[r²SCAN] melt-quenched amorphous InGaZnO4 (quench rate 3 K/ps), O atom (bonded to 2 In, 1 Ga and 1 Zn; 3.94 Å from the defect) at an O vacancy holding one H (charge +1; as H on metal; the missing O was bonded to 2 Ga and 1 Zn; nearest metals Ga at 1.8 Å, Ga at 2.0 Å, Zn at 2.7 Å, Zn at 2.9 Å and Zn at 3.2 Å) (remark: such values missed their lab check; a learned potential made the glass; the sign means little, as η is near 1): ¹⁷O quadrupole coupling C_Q (eQV_zz/h) = 2.42 MHz, quadrupolar asymmetry = 0.97
[r2SCAN with semicore states] amorphous 2:1:3 indium-gallium-zinc oxide, O atom (bonded to 1 In, 1 Ga and 1 Zn at 1.82 to 2.17 Å), sample 2, generated by quenching, no defect introduced (remark: such values missed their lab check; a learned potential made the glass; the sign means little, as η is near 1): ¹⁷O quadrupole coupling C_Q (eQV_zz/h) = 3.67 MHz